Computed values

ωB97M-V//ωB97X-D3(BJ) gives the gas-phase dissociative ionization e⁻ + nPrCHO → CH3CH2CHCHO + H⁺ + 2 e⁻ (parent molecule: butanal) a thermochemical threshold Eth(0 K) of 17.24 eV.
r2SCAN-D4//ωB97X-D3(BJ) gives the gas-phase dissociative electron attachment e⁻ + Ir(C5Me5) → Ir + C5Me5⁻ (remark: not checked against measurements; includes a large, rough spin-orbit shift; a ground state's spin is unsure) a thermochemical threshold Eth(0 K) of 2.06 eV.
PBE0-D3(BJ)//ωB97X-D3(BJ) gives the gas-phase dissociative electron attachment e⁻ + P(iPr)Cl2 → PCl2⁻ + iPr (remark: not checked against measurements) a thermochemical threshold Eth(0 K) of 1.19 eV.
CCSD(T)//ωB97X-D3(BJ) gives the BCl2⁺ + SiCl3⁻ channel in the electron-impact ion-pair dissociation of gas-phase B(SiCl3)Cl2 (remark: not checked against measurements) a thermochemical threshold Eth(0 K) of 8.20 eV.
CCSD(T)//ωB97X-D3(BJ) gives the gas-phase dissociative ionization e⁻ + SeMe(NCO) → SeMe⁺ + NCO + 2 e⁻ (remark: not checked against measurements) a thermochemical threshold Eth(0 K) of 11.48 eV.
B2GP-PLYP-D3(BJ)//ωB97X-D3(BJ) gives the gas-phase dissociative electron attachment e⁻ + BMe2(OH) → BMe2 + OH⁻ (remark: not checked against measurements) a thermochemical threshold Eth(0 K) of 4.59 eV.
PBE0-D3(BJ)//ωB97X-D3(BJ) gives the RhF + Cl⁻ channel of DEA to gaseous RhFCl (remark: not checked against measurements) a thermochemical threshold Eth(0 K) of 0.10 eV.
r2SCAN-D4//ωB97X-D3(BJ) gives the gas-phase dissociative ionization e⁻ + InBr2I → InBrI⁺ + Br + 2 e⁻ (remark: not checked against measurements) a thermochemical threshold Eth(0 K) of 10.80 eV.
ωB97M-V//ωB97X-D3(BJ) predicts that the TaCl5⁻ + NH3 channel of dissociative attachment to TaCl5(NH3) in the gas phase (remark: not checked against measurements) has a thermochemical threshold Eth(0 K) of -1.52 eV.
ωB97M-V//ωB97X-D3(BJ) gives the gas-phase dissociative electron attachment e⁻ + MePO3H2 → CH2P(O)(OH)2 + H⁻ (parent molecule: methylphosphonic acid) (remark: not checked against measurements) a thermochemical threshold Eth(0 K) of 3.66 eV.
r2SCAN-D4//ωB97X-D3(BJ) predicts that electron-impact ion-pair formation from gas-phase HfCl3(NiPr2) yielding HfCl3⁻ and rearranged NiPr2⁺ (remark: not checked against measurements) has a thermochemical threshold Eth(0 K) of 8.25 eV.
PBE0-D3(BJ)//ωB97X-D3(BJ) gives the gas-phase dissociative ionization e⁻ + Si(OMe)3(O2CH) → Si(OMe)2(O2CH)⁺ + OCH3 + 2 e⁻ (remark: not checked against measurements) a thermochemical threshold Eth(0 K) of 10.78 eV.